Formula, Symmetry, Case, Method, Result
SrCa2B12O21, "Pmn2_1, no. 31", -, r2SCAN meta-GGA, optical dielectric constant calculated with r2SCAN 3.03
(11-20) TaPd24Cu2Zn10Al11 surface, "P-3m1, no. 164", slab: large, the study of adsorption in BEEF-vdW (on RPBE's structures), σ_BEEF-vdW(ΔE_ads(H)) 0.15 eV; σ_BEEF-vdW(ΔE_ads(N)) 0.27 eV; Bayesian error estimate (BEEF-vdW) for the difference in hydrogen and nitrogen adsorption energies 0.25 eV
Sb2TeSe2, P21/c, (010) surface, r²SCAN+rVV10, surface energy γ 0.20 J/m2
InAlTe2, I4/mcm, (110) surface, r2SCAN meta-GGA, surface energy γ 0.13 J/m2
Cu12CdZn5Ge5PoSe24, C2, -, HSE06 hybrid DFT, ρ 5.57 g/cm^3; energy above the lowest-energy combination of other phases 16 meV/atom
Li6LuN3 (lithium lutetium nitride), "R-3m, no. 166", -, HSE06 hybrid DFT, magnetic moment per atom 0.00 μ_B/atom
Th2Ir2Pt4Ga intermetallic, "P-1, no. 2", -, r2SCAN meta-GGA, magnetic moment per atom 0.00 μ_B/atom
Ba4NiO5 (barium nickel oxide), "I4/m, no. 87", non-spin-polarized, r2SCAN meta-GGA, calculated smallest valence-to-conduction band separation at the same k-point 0.33 eV